Calculated properties

Crystal, Symmetry, System, Functional, Remark, Result
rutile SnO2, "P42/mnm, tetragonal", "W at the Sn position (WSn), charge +1, spin 1/2, about D2h symmetry, nucleus: Sn with 6 O at 2.05 to 2.10 Å, 3.22 Å from the atom with the most spin, mean of 2 alike", PBEsol on HSE06 geometries, sensitive to the k-mesh, spin-up minus spin-down electron count in the atom's Voronoi cell 0.033 electrons
the reaction Hf(NH3)Cp2Cl2* → HfCp2Cl2* + NH3* on Hf/N-terminated HfN(100), -, -, optB88-vdW//rev-vdW-DF2, "the same calculation in rev-vdW-DF2 missed its lab check; only an estimate, as no saddle converged", energy barrier for the surface reaction from the adsorbed initial state 0.12 eV
O2 adsorbed on Al/Cu-terminated θ-CuAl2(101), -, -, r2SCAN+rVV10//rev-vdW-DF2, "the same calculation in rev-vdW-DF2 missed its lab check on binding energies; some starts fell apart, so it may be short-lived", adsorption free energy in the harmonic approximation at 200 °C and 10 Pa -1.79 eV; adsorption free energy in the harmonic approximation at 300 °C and 10 Pa -1.54 eV; adsorption free energy in the harmonic approximation at 400 °C and 10 Pa -1.30 eV
"Si0.5Ge0.5(100), with OH on each dimer's Si and H on its Ge, on alternate sides of the row", -, "band of the O-H stretch of OH bonded to Si (2 modes per cell) at the reacting site before the step O-H* + Hf(NMe2)4 → O-Hf(NMe2)3* + HNMe2, 1.2 nm² cell", r2SCAN+rVV10, one random arrangement of the alloy, average length of the stretching bonds 0.962 Å; Cartesian interatomic force constant along the bond 49.6 eV/Å²
In2O3 in the amorphous phase, -, "O atom (bonded to 4 In at 2.13 to 2.24 Å), defect-free, quenched sample 6", DFT-r2SCAN, such values missed their lab check; a learned potential made the glass, ¹⁷O quadrupolar coupling constant C_Q -3.07 MHz; EFG asymmetry parameter η 0.35
"aminated monoclinic HfO2(001) (bridging NH2: 3.8 nm⁻², bridging OH: 3.8 nm⁻²)", -, "surface Hf atom (bonded to 6 O, and to F of the adsorbate; 1.6 Å below the adsorbate-free surface's top heavy atom) beside reacted NF3 (split into F2N (on N) and F (on Hf)), coverage 0.95 per nm²", r2SCAN on r2SCAN+rVV10 geometries, "the surface is metastable, as it has a lower form; other products may be lower", Q_Bader of Hf (ground state) 2.66 e; Bader charge of Hf with the core hole (hole charge included) 2.81 e
gas-phase dissociation WHEt5⁺ (rearranged) → WHEt4 + C2H5⁺, -, -, ωB97M-V//ωB97X-D3(BJ), not checked against measurements, energy of dissociation at 0 K 3.97 eV
"AlH2* → AlH* + H* on η2-CuAl(001) (Al/Cu-terminated, axis convention b < c < a)", -, -, r2SCAN+rVV10//rev-vdW-DF2, the same calculation in rev-vdW-DF2 missed its lab check, energy barrier for the surface reaction from the adsorbed initial state 0.60 eV
P_Si at the coincidence-site interface between C54 TiSi2(001) and TiN(111) terminated by N, -, "substituting on the most open Si site, one solute atom per 1.38 nm², matched at 7:19 surface cells, rotated by 4.2°, TiN strained by -3.1% and -3.6%, with a the shortest axis and c the longest", DFT-r2SCAN, "not checked against measurements; an idealized interface, with no sites tried inside the TiN; may depend strongly on the coverage", E_seg vs. substitutional solute in bulk TiSi2 (E_seg < 0: segregation favored) 0.51 eV
diffusion of subsurface O toward the stepped Rh(211) surface, -, "the most weakly bound atom of an adsorbed layer of 9.9 O atoms/nm² (7 per cell), with the others left on the surface, from its most stable site up to 2.15 Å deep to that on the surface", rev-vdW-DF2 + harmonic transition-state theory, "not checked against measurements; metastable, as a structure with another adatom moved lies lower; rough, as the saddle is mainly a motion of other atoms; the saddle leads to a state with another adatom moved; almost no barrier, so only a formal rate", decimal logarithm of the rate constant k in reciprocal seconds at 200 °C 13.0; decimal logarithm of the rate constant k in reciprocal seconds at 300 °C 13.1; decimal logarithm of the rate constant k in reciprocal seconds at 400 °C 13.1
hydroxylated α-Al2O3(0001) termination with 15.3 μ-OH/nm², -, "C atom (in C4H10AlO; bonded to 3 H and C; one of 2 alike) of the adsorbed product of the step O-H* + AlMe2(OiPr) → O-AlMe(OiPr)* + CH4, coverage 0.73 per nm²", r2SCAN on r2SCAN+rVV10 geometries, the product may have lower forms, range of initial-state C 1s core-level shifts among like atoms (max − min) 0.20 eV
α-cristobalite SiO2(101) with 4.9 single Si-OH groups per nm², -, "reaction O-AlEt2* + O3 → O-AlEt(OOOEt)* (oxidant's insertion; following O-H* + AlEt3 → O-AlEt2* + C2H6; the grafted Al is bonded to one O and one OH of the surface), 1.63 nm² cell", r2SCAN+rVV10, an electron probably moves on adsorption; its electronic state is in doubt; the surface has already gained unpaired spins, ΔZPE‡ (transition state minus adsorbed state) 0.00 eV
amorphous InGaZnO4 with 6.9 OH per nm², -, "band of the Hf-O stretch of O bonded to Hf and two Zn (mixed with the symmetric Zn-O stretch of O bonded to Hf and two Zn; one mode per cell) at the reacting site after the step O-H* + O-HfCl3* → (O)2HfCl2* + HCl (earlier: HfCl4 binds at O-H and loses Cl as HCl), 1.2 nm² cell", rev-vdW-DF2, "such values missed their lab check in r2SCAN+rVV10; one small patch, and a learned potential made the glass; the product may have lower forms", harm. freq. 686 cm-1
Ta substituting for Ru in amorphous Ru50Ti50, -, mean over sites, PBEsol on r2SCAN geometries, not checked against measurements; a learned potential made the glass; only 2 sites gave a value; sites were chosen for an easy hop of the host's atom, vacancy exchange barrier with a neighboring Ru vacancy 0.61 eV
Zr diffusion along the coincidence-site-lattice interface between Rh(111) and O-terminated α-quartz SiO2(0001), -, "matched at 13:4 surface cells, rotated by 13.9°, SiO2 strained by -1.5% and -1.5%", RPBE, "the same calculation in r2SCAN missed its lab check; an idealized interface; metastable, as the host can rebuild around the defect", "activation energy Q for diffusion parallel to [-101], incl. any defect formation 2.95 eV; activation energy Q for diffusion parallel to [1-21], incl. any defect formation 2.95 eV; change in diffusion activation energy from bulk to boundary (direction of lowest activation energy) -0.27 eV; difference between grain-boundary and bulk activation energies plus segregation energy (lowest-barrier direction) -3.72 eV"
rhodium interstitial in amorphous As2Se3, -, "charge -1, Fermi level at mid-gap, mean over cells' lowest sites", HSE06 on r2SCAN geometries, not checked against measurements; a learned potential made the glass; the guest binds to a flaw of the glass in some cells, formation energy with μ_Rh set to the energy of an isolated Rh atom -5.32 eV